Computed values

Formula; Symmetry; Case; Functional; Remark; Result
Mg₂Br₃I; No. 156; S replacing I (SI), 25% S; LDA (VWN); doubtful: the moment doesn't fit the electron count, so bands are partly filled on this k-mesh; "total magnetic moment per cell 0.544 μ_B; maximum local spin moment 0.161 μ_B"
Ge₂SiN₄; No. 122; Ga replacing Ge (GaGe), 1 in 8; PBE; -; "total magnetic moment per cell 1 μ_B; maximum local spin moment 0.040 μ_B"
Sc3In2N5; C2/m; Ti substituting for In, 1 in 6; LDA; doubtful; "total magnetic moment per cell 0.239 μ_B; maximum local spin moment 0.109 μ_B"
Tl₂SiF₆; No. 225; Hg replacing Tl (HgTl), 1 in 8; PBEsol; -; "total magnetic moment per cell 0.999 μ_B; maximum local spin moment 0.519 μ_B"
SnGe5N8; F-43m; neutral Ge vacancy (6-fold site), 28-atom cell; LAK; -; "total magnetic moment per cell 4 μ_B; maximum local spin moment 0.527 μ_B"
willemite-II Si₃N₄; -; Al replacing Si (AlSi), 1 in 12; WC; -; "total magnetic moment per cell 1 μ_B; maximum local spin moment 0.034 μ_B"
TaLi₅O₅; No. 12; F replacing O (FO) (site 2 of 3), 20% F; LDA; doubtful: the moment doesn't fit the electron count, so bands are partly filled on this k-mesh; "total magnetic moment per cell 0.645 μ_B; maximum local spin moment 0.183 μ_B"
Hf3ZrS8; C2/m; neutral S vacancy (site 3 of 4), 24-atom cell; PBE; doubtful: the moment doesn't fit the electron count, so bands are partly filled on this k-mesh; "total magnetic moment per cell 1.459 μ_B; maximum local spin moment 0.463 μ_B"
Zn₃CdMg₂O₆; No. 156; P replacing O (PO) (site 5 of 6), 1 in 18; PBE; doubtful: the moment doesn't fit the electron count, so bands are partly filled on this k-mesh; "total magnetic moment per cell 1.119 μ_B; maximum local spin moment 0.307 μ_B"
ScTeCl; -; Si replacing Sc (SiSc) in a sheet, under +1% of biaxial strain in its plane, 25% Si; PBEsol; doubtful: the moment doesn't fit the electron count, so bands are partly filled on this k-mesh; "total magnetic moment per cell 0.875 μ_B; maximum local spin moment 0.194 μ_B"
VBrCl; No. 8; neutral Br vacancy (Vac_Br), 36-atom cell; r2SCAN+D3(BJ); -; "total magnetic moment per cell 1 μ_B; maximum local spin moment 2.508 μ_B"
ZnMgO₂; No. 65; neutral Zn vacancy (VZn), 32-atom cell; PBEsol; -; "total magnetic moment per cell 2 μ_B; maximum local spin moment 0.297 μ_B"
SnSiGe₂; No. 156; neutral Ge vacancy (VGe) (site 2 of 6), 36-atom cell; PBEsol; doubtful; "total magnetic moment per cell 0.436 μ_B; maximum local spin moment 0.035 μ_B"
BaSrTi2O6; R3m; neutral Ti vacancy (site 1 of 2), 40-atom cell; HSE03; doubtful; total magnetic moment per cell 4 μ_B
Ga6PAs2Sb3; Pm; neutral Sb vacancy (site 2 of 3), 24-atom cell; RPBE; doubtful; "total magnetic moment per cell 0.291 μ_B; maximum local spin moment 0.069 μ_B"
TiSrO₃; No. 99; Fe replacing Ti (FeTi), under -0.8% of biaxial strain in the (001) plane, 12.5% Fe; r2SCAN; -; "total magnetic moment per cell 4 μ_B; maximum local spin moment 3.104 μ_B"